Q: What does r2SCAN meta-GGA give for YAl(BO3)2 in R-3?
A: The mean atomic volume is 9.7 Å³ per atom.

Q: What does our DFT code (PBEsol) give for Ru: the Ru(0001) surface with 3 C and 1 O added, structure f1590e?
A: The energy relative to the initial configuration is 0.46 eV.

Task: estimate the GGA-PBE result for the B19 MgCd (001) surface.
Answer: surface energy per unit area 0.52 J/m²

Q: What does GGA-PBE give for CaCo₂Ge₂ in I4/mmm (no spin)?
A: The theoretical density is 6.15 g/cm3, the cohesive energy per atom is 4.35 eV atom⁻¹ and the density of states at the Fermi level is 0.42 per eV per atom.

Q: What does r2SCAN meta-GGA give for the (213) surface of Ir3Ga in I4/mmm?
A: The surface energy per unit area is 2.14 J/m².

Task: estimate the VASP (RPBE) result for Ir/Ru(0001) with an interlayer of Re (45 °C, 100 Pa).
Answer: lowest ΔE for place exchange with the second layer 0.91 eV, energy barrier for the OH + H reaction 0.60 eV and log10 of the time to clean the surface in seconds 6.84

Task: estimate the r2SCAN meta-GGA result for LaLuCu₄ in P6/mmm.
Answer: theoretical density 8.38 g/cm3, energy relative to competing phases 4 meV atom⁻¹, cohesive energy per atom 4.20 eV atom⁻¹ and density of states at the Fermi level 0.50 per eV per atom

Task: estimate the r2SCAN, against HSE06's band edges result for hydrogen in an interstitial position in cubic K₂Sn₂O₃.
Answer: position of the defect's donor level below E_CBM 1.18 eV, interstitial hydrogen acceptor energy EA − EV 0.67 eV and distance of the deepest charge transition level from the closer band edge 0.67 eV